Task: estimate the Stillinger-Weber (force field) result for trigonal Hg3SeTe2 (space group P3m1) (uniaxially strained by -3.6% along [0001]).
Answer: average volume per atom 31.3 Å³ per atom

Task: estimate the GFN1-xTB (tight binding) result for hexagonal BN (uniaxially strained by +1.6% along [1-100]).
Answer: strain energy per atom 5.561 meV atom⁻¹ and stress along the uniaxial loading direction (positive for tension) 12.06 GPa